DFT results

At the r²SCAN+rVV10 level, Tb-substituted polar orthorhombic ZrO₂ with Tb on 18.8% of cation sites and 4.69% of the O sites vacant to compensate it (0 GPa, Zr₂₆Tb₆O₆₁ quasirandom supercell, single configuration) (remark: the polar phase is strongly distorted; a more distorted form of the stress-free polar phase is lower) shows an ε_r^S (static, mean) of 28.3, an ε_11^S (static, a = long axis) of 23.7, a κ along b (static, fixed strain) of 26.5 and an ε_cc(0) at fixed strain, c being the polar axis of 34.8. According to rev-vdW-DF2, the reaction Ti(CH3)2Cp2* → Ti(CH3)2(Cp)* + (Cp)* on Si-terminated C54-TiSi2(111) precovered with 8.8 Cl per nm² (periodic surface cell of 1.82 square nanometres) (remark: this method missed its lab check on clean surfaces' barriers; the barrier may be far too high, as the path may not begin at the reactant's lowest pose; the surface itself rearranges; counts from the reactant's rearranged layer; the top may be too high, as its layer is in a higher form than the reactant's; may include a further rebuilding of the surface; a lower path may have been missed; only an estimate, as no saddle converged) has an E_TS relative to the gas-phase reactant of 1.19 eV. At the optB88-vdW//rev-vdW-DF2 level, SiH₃N(CH₃)₂ on the Si-terminated tetragonal MoSi₂(112) surface at an initial Mo coverage of 19.4 atoms/nm² (periodic surface cell of 1.24 square nanometres) (remark: the same calculation in rev-vdW-DF2 missed its lab check on clean surfaces; the surface itself rearranges; the layer rearranges into a lower form than its reference; an adsorbed state may be short-lived; it may split as it lands) shows a ΔE_ads (negative for stable adsorption) of -3.64 eV. According to DD-RSH-CAM, Re at the Al position in ordered Sc₀.₁₂₅Al₀.₈₇₅N [Cm] (ordered alloy, Wyckoff position 2a, coordinated by 4 N at an average distance of 1.91 Å) (remark: the carriers may be the host's own; a charge may not be stable) has a maximum stable charge state of 4 e. At the r²SCAN+rVV10 level, a C atom (bonded to 3 H and C; one of 2 alike) of intact adsorbed Ru(EtCp)2 on bare Cu2O(111) (coverage 0.81 per nm²) (remark: another termination may be more stable; the surface is metastable, as it has a lower form) shows a d_C-H of 1.09 angstrom, an internuclear distance of the carbon-carbon bond of 1.52 angstrom and a Δz above the uppermost heavy atom of the adsorbate-free surface of 2.4 angstrom. At the DFT (PBEsol) level, Al_5 on clean TiC(100) (prior to any reaction with the substrate) (remark: the same calculation in r2SCAN+rVV10 missed its lab check; a larger cell may hold a lower, longer shape) shows a heaped or upright minus flat-lying energy difference of 0.86 eV. At the PBE0-D3(BJ)//ωB97X-D3(BJ) level, the gas-phase formation of Ti(SiCl₃)(CH₃)Cl₂ and SiCl₄ from Ti(CH₃)Cl₃ and Si₂Cl₆ by silylation (remark: not checked against measurements) shows a singlet TS enthalpy relative to isolated reactants (T = 298 K) of 200.1 kJ/mol. At the DD-PBE0 on HSE06 geometries level, Li at the Al position neighboring the H interstitial in aluminum nitride (AlN) (charge 0, spin 1/2, about Cs symmetry, nucleus: Al with 4 N at 1.87 to 1.89 Å, 1.89 Å from the atom with the most spin, mean of 2 alike) (remark: the isotropic part lacks core polarization) shows an isotropic hyperfine parameter a for ²⁷Al of -27.9 MHz and a ²⁷Al anisotropic hyperfine constant b (A∥ = a + 2b) of 1.05 MHz. According to optB88-vdW//rev-vdW-DF2, the reaction (CH3)3CNH2* → CH3C(CH2)(CH3)NH2* + H* on Mo(110) precovered with 1.7 PhEt per nm² (1.75 nm² cell, PhEt: ethylbenzene) (remark: the same calculation in rev-vdW-DF2 missed its lab check on clean surfaces' barriers; the layer rearranges into a higher form than its reference, and a lower one may exist; the search may have missed a lower arrangement of the layer; the clean surface's cell may differ in width) has a transition-state energy relative to that on the clean surface, both referenced to the gas phase of 0.39 eV. At the HSE06 ΔSCF level, a C atom (bonded to 1 H at 1.09 Å and 3 Si at 1.99 to 2.02 Å; 2.9 Å from the defect's centre; 0.9 Å into the amorphous SiO2 from the interface at the Si face (0001) of 4H-SiC) at interstitial H (charge -1; 0.7 Å into the amorphous SiO2 from the interface at the Si face (0001) of 4H-SiC) in a stack of nitrided SiO₂ on the (0001) and (000-1) faces of 4H-SiC (remark: atoms' shifts narrowly missed their lab check; one small model of the interface; includes this model's interface dipole) shows a C 1s XPS peak shift toward higher binding energy relative to the mean line inside defect-free 4H-SiC of -0.73 eV. At the harmonic transition-state theory on RPBE//rev-vdW-DF2 level, the reaction Ti(N(CH3)2)2Cl2* → Ti(CH3NCH2)(N(CH3)2)Cl2* + H* on Al-terminated γ-TiAl(110) precovered with 3.7 CH3CH(CH2)CH3 per nm² (periodic surface cell of 1.37 square nanometres) (remark: the surface itself rearranges; the barrier may be too high, as the path starts above the reactants' lowest state; the layer rearranges into a higher form than its reference, and a lower one may exist; may include a further rebuilding of the surface; may be too fast, as any rise to the separated fragments isn't counted; the reactant is unbound in this method, so this means little) shows a log10(k_1/s⁻¹), forward step, T = 200 °C of -21.8, a log10(k_1/s⁻¹), forward step, T = 300 °C of -15.8 and a log10(k_1/s⁻¹), forward step, T = 400 °C of -11.6. At the RPBE on rescaled r²SCAN geometries level, a substrate-free layer, 4.03 nm thick, parallel to the (110) plane of OsAl [Pm3̄m] (19 atomic layers thick, [11̄0] transport direction, T = 300 K) (remark: not checked against measurements) shows a width-normalized ballistic conductance of 46.8 G₀/nm, an area-specific ballistic conductance G_bal/A of 0.890 ×10¹⁵ S/m², a ballistic conductance per unit area normalised by its bulk value of 0.668 and a (σ/τ)/(σ/τ)_bulk at equal constant τ of 0.530.